Simulation summary

## β-Si₃N₄(0001) slab with 6.0 NH₂ and 6.0 NH surface sites per nm², reaction N-Si(SiCl3)(NH2)2* + NH3 → N-Si(NH2)3* + SiHCl3 (co-reactant's ligand exchange; following N-H* + Si2Cl6 → N-Si(SiCl3)Cl2* + HCl and then N-Si(SiCl3)Cl2* + NH3 → N-Si(SiCl3)Cl(NH2)* + HCl and then N-Si(SiCl3)Cl(NH2)* + NH3 → N-Si(SiCl3)(NH2)2* + HCl; the grafted Si is bonded to one NH of the surface; SiCl3 = trichlorosilyl), simulation cell of area 1.50 nm²
r2SCAN+rVV10 results
remark: this method missed its lab check on barriers
activation barrier (from the adsorbed state): 0.66 eV
transition-state energy (relative to the separated reactants): 0.23 eV
reverse barrier (from the adsorbed products): 1.20 eV
overall barrier (largest rise from any state to a later one, desorption included): 0.66 eV

## low-cristobalite SiO₂(101) carrying 4.9 single (Q³) SiOH groups per 100 Å², reaction O-SiCl3* + H2O + pyridine → O-SiCl2(OH)* + pyridine·HCl (co-reactant's ligand exchange; following O-H* + SiCl4 → O-SiCl3* + HCl; the grafted Si is bonded to one O of the surface), simulation cell of area 1.63 nm²
HSE06-D3(BJ)//r2SCAN+rVV10 with a ωB97M-V cluster correction results
remark: r2SCAN+rVV10 missed its lab check on barriers; a higher saddle may lie on the way; the saddle covers only a later part of the step
activation barrier (from the adsorbed state): 0.25 eV
transition-state energy (relative to the separated reactants): -1.50 eV
overall barrier (largest rise from any state to a later one, desorption included): 1.57 eV

## Si(110):H (1 H per top Si), etch step (*Si)(*SiH)2SiH + I(g) → (*Si)(*SiH)2Si• + HI(g) (I• taking H), in-plane cell area of 1.25 nm²
rev-vdW-DF2//r2SCAN+rVV10 results
remark: r2SCAN+rVV10 missed its lab check on barriers; a barrierless path may exist; no saddle was found; semilocal DFT tends to lower or remove radicals' barriers
activation barrier (from the adsorbed state): 0.63 eV

## H-terminated Ge(001)-(2×1) except at the reaction site, reaction P(SiH3)3(g) → P(SiH3)2* + SiH3* (dissociative adsorption) at the two atoms of one dimer (bare Ge and bare Ge), surface supercell of 2.56 nm²
RPBE//r2SCAN+rVV10 results
remark: r2SCAN+rVV10 missed its lab check on barriers
activation barrier (from the adsorbed state): 0.43 eV
transition-state energy (relative to the separated reactants): 0.33 eV
reverse barrier: 1.04 eV

## hydroxylated α-Al2O3(0001), with 5.1 terminal OH and 5.1 bridging OH per nm², etch step *Al + *OH + HBr(g) → *Al-Br + H2O(g) (HBr turning OH into H2O), 1.37 nm² cell
HSE06-D3(BJ)//r2SCAN+rVV10 results
remark: not checked against measurements; a barrierless path may exist; a higher saddle may lie on the way; other bonds change too; the saddle covers only a later part of the step
activation barrier (from the start of the path): 0.10 eV
transition-state energy (relative to the separated reactants): -0.91 eV